First-principles data

Formula; Space group; Case; Method; Result
HfMn2Al5; I4/mmm, no. 139; elements: metals; r2SCAN; minimum site-exchange energy of two unlike atoms 1.14 eV
AgMg2InSe4; Cm; (010) surface; r2SCAN+rVV10; γ_surf 0.5 J m-2
Pb2GeTeSe2; P3m1, no. 156; -; G₀W₀@r2SCAN (with r2SCAN's spin-orbit coupling added); "theoretical smallest direct gap from G0W0 with spin-orbit coupling 0.60 eV; theoretical G0W0+SOC direct–fundamental gap difference 0.03 eV"
FeNiSb4; P21/c; (010) surface; r2SCAN; work function φ 4.8 eV
SrTeO4; P2_1/c, no. 14; -; r2SCAN+rVV10; bulk modulus B 54 GPa
ordered Mg0.5Zn0.5Te0.5Se0.5; P3m1, no. 156; -; DD-RSH-CAM with spin-orbit coupling; theoretical energy gap 2.8 eV
As2Te3O11; P-1, no. 2; -; r2SCAN+rVV10; formation energy from the elements -1.2 eV per atom
Mg8CoAl15O32; R-3m, no. 166; -; HSE06; theoretical energy gap 5.4 eV
YBi3O6; R-3; -; derived from our DFT code (HSE06), and from the study of self-trapping (r2SCAN+rVV10, with the carrier's self-interaction removed), with any spin-orbit correction; theoretical E_g (incl. any SOC shift) − small electron polaron level depth 1.06 eV
(0 0 1) ZnAu2O4 surface; I4_1/amd, no. 141; -; PBEsol; γ_surf 0.4 J m-2
TbMgGa3; Cmcm; (170) surface; r2SCAN; γ_surf 1.0 J m-2
Sc4SbS3; R-3m, no. 166; -; r2SCAN; V/N 19 Å^3/atom
HfAu2Zn; Fm-3m, no. 225; neutral Zn vacancy (V_Zn); r2SCAN; vacancy-induced change in total magnetic moment 0.00 Bohr magnetons
(10-10) Fe3GaSi2 surface; P6/mmm, no. 191; -; r2SCAN; "energy of hydrogen adsorption with the regularized-restored SCAN (r²SCAN) functional -0.35 eV; CO adsorption energy (r2SCAN) -1.82 eV; r²SCAN adsorption energy difference ΔE_H − ΔE_CO 1.47 eV"
Tl2Mg3Cl8; R-3m; -; r2SCAN+rVV10; V/N 27 Å^3/atom
Ba2CuScO4; P4/mmm, no. 123; -; r2SCAN+U+rVV10; "D_calc 5.53 g/cm^3; energy above the convex hull of competing phases -38 meV per atom"
Ag2MgGeSe2S2; C2; -; r2SCAN; "shear modulus μ 16 GPa; elastic modulus (E) 43 GPa"
(0001) Zr2CO surface; R-3m, no. 166; -; r2SCAN; γ_surf 1.4 J m-2
Cd2SnO4; Pbam; -; r2SCAN+rVV10; formation energy from the elements -1.6 eV per atom
(1 0 0) Ho3Co4Ga4 surface; Immm, no. 71; -; r2SCAN; γ_surf 1.4 J m-2
(01-15) La2MgAl3 surface; R-3m, no. 166; -; r2SCAN+rVV10; γ_surf 1.3 J m-2
BeAl2Te4; I-4, no. 82; -; HSE06; net magnetization 0.0 μB/atom
TaBSe; R-3m, no. 166; -; rev-vdW-DF2; "D_calc 9.98 g/cm^3; energy above the convex hull of competing phases -46 meV per atom; D(E_F) 0.19 per eV per atom"
Ba2SrB18; P4/mmm, no. 123; temperature: 1600; PET-MAD, by classical dynamics; mean linear thermal expansion coefficient from 300 to 1600 K by molecular dynamics with a universal interatomic potential 6.8 ppm/°C
kesterite Cu2BeSnSe4; -; Ni in an interstitial position (Ni_i); r2SCAN, against HSE06's band edges; "donor ionization energy 0.61 eV; deepest defect transition level, from the nearer of the VBM and CBM 0.59 eV"
(10-11) Fe3Ga2 surface; R-3m, no. 166; -; r2SCAN; γ_surf 1.6 J m-2
L12 Mg3In; Pm-3m; -; derived from VASP (r2SCAN), and from the RPA on the lowest face (on RPBE's orbitals, with r2SCAN's relaxation); product of shear modulus and interatomic spacing divided by the surface energy in the random phase approximation 10.9
(0 1 0) LaPdIn4 surface; Cmcm, no. 63; -; RPBE; work function φ 3.9 eV
ordered AgGaSe1.5S0.5; C2, no. 5; Ga-site Mg (Mg_Ga); the study of a defect (r2SCAN, against HSE06's band edges); mid-gap defect formation energy in the most favourable chemical-potential limit 0.45 eV
ordered Ge0.125Si0.875; P-43m, no. 215; Li in an interstitial position (Li_i); the study of a defect (r2SCAN, against HSE06's band edges); "mid-gap defect formation energy in the most favourable chemical-potential limit 0.49 eV; interstitial E_f at E_F = E_g/2 (elemental chemical potential) -0.12 eV"
Ba2Sr6Ag; Fm-3m; -; r2SCAN+rVV10; "D_calc 3.10 g/cm^3; energy above the convex hull of competing phases 27 meV per atom; cohesive energy per atom 2.19 eV per atom; D(E_F) 1.08 per eV per atom"
ordered Ba0.5Sr0.5Zr0.0625Ti0.9375O3; Imm2, no. 44; -; r2SCANh; V/N 12 Å^3/atom